Formula  Symmetry  Case  Functional  Result
4H-SiC  P63mc  Nb on Si's site, 4H polytype, charge -1, spin 1, on the quasi-cubic site of Si, about C3v symmetry  HSE  summed spin population Σρ(C) 0.36 electrons; summed spin population Σρ(Nb) 1.29 electrons; summed spin population Σρ(Si) 0.35 electrons
beta-gallium oxide  -  iron–carbon defect pair (Fe_Ga–C_O), charge +3, spin 2, on the Ga site with 6 O at a mean 2.00 Å and the O site with 3 Ga at a mean 1.87 Å, about Cs symmetry  HSE  summed spin population Σρ(C) 0.00 electrons; summed spin population Σρ(Fe) 3.67 electrons; summed spin population Σρ(Ga) 0.03 electrons; summed spin population Σρ(O) 0.29 electrons
C  Fd-3m  Pt on C's site, charge +1, spin 1/2, about C3v symmetry  DD-PBE0 on HSE06 geometries  summed spin population Σρ(C) 0.77 electrons; summed spin population Σρ(Pt) 0.23 electrons
α-quartz silica  -  lithium–carbon defect pair (Li_i–C_O), q = 0, S = 1/2, approximately C1 symmetry  r2SCAN on HSE06 geometries  summed spin population Σρ(C) 0.82 electrons; summed spin population Σρ(Li) 0.00 electrons; summed spin population Σρ(O) 0.15 electrons; summed spin population Σρ(Si) 0.04 electrons